Au₅Sn (space group R32), Cu dopant on an Au site (Cu_Au) (next to 9 Au and 3 Sn), with 20% copper by revTPSS -> N(E) within ~0.4 eV of E_F 0.269 states/eV per atom
BaSrMoO₄ (space group I4mm) by DFT (PBE) -> N(E) within ~0.4 eV of E_F 0.387 states/eV per atom
ordered PtTe₁.₇₅S₀.₂₅ (space group P3), Br dopant on a Te site (Br_Te) (site 2 of 3), 1 out of 21 by rVV10 -> N(E) within ~0.4 eV of E_F 0.429 states/eV per atom
Ga₃AsSb₂ (space group P3m1), S dopant on a Sb site (S_Sb) (site 1 of 2), biaxially strained by +3% in the (0001) plane ({111} in cubic notation), substituted fraction 1/8 by DFT (PBE) (remark: doubtful) -> N(E) within ~0.4 eV of E_F 0.119 states/eV per atom
Fe7Co4Ni3 (space group P4/mmm) by optB88-vdW -> N(E) within ~0.4 eV of E_F 1.109 states/eV per atom, degree of spin polarisation around E_F -68.47 %, maximum spin magnetic moment on a single atom 2.653 μB
SrPd5 (space group P6/mmm), Zr substituting for Sr, 1 in 6 by DFT (r2SCAN) -> N(E) within ~0.4 eV of E_F 0.790 states/eV per atom
vacancy-ordered double perovskite Rb2WCl6 (space group Fm-3m), neutral W vacancy, 36-atom cell by DFT (PBE) (remark: doubtful) -> N(E) within ~0.4 eV of E_F 0.526 states/eV per atom
Al, neutral Al vacancy (V_Al), 27-atom supercell by DFT (PBE) (remark: doubtful) -> N(E) within ~0.4 eV of E_F 0.371 states/eV per atom
MoCo₂ (space group I4₁/amd), (001) biaxial strain, ε_∥ = -1.2% by DFT (PBEsol) -> N(E) within ~0.4 eV of E_F 1.579 states/eV per atom, degree of spin polarisation around E_F -13.48 %, maximum spin magnetic moment on a single atom 0.479 μB
L21 Ni₂ZnGe, neutral Ge monovacancy (V_Ge), 32-atom supercell by DFT (PBEsol) -> N(E) within ~0.4 eV of E_F 0.544 states/eV per atom
MnFe₃ (space group P4/mmm) by DFT (PBEsol) -> N(E) within ~0.4 eV of E_F 1.182 states/eV per atom, degree of spin polarisation around E_F 46.83 %, maximum spin magnetic moment on a single atom 2.096 μB
LuFe₂ (space group Fd3̄m), Ta dopant on a Lu site (Ta_Lu), with 12.5% tantalum by LAK -> N(E) within ~0.4 eV of E_F 0.650 states/eV per atom, degree of spin polarisation around E_F -49.50 %, total magnetization of the cell 28.98 μB, maximum spin magnetic moment on a single atom 2.705 μB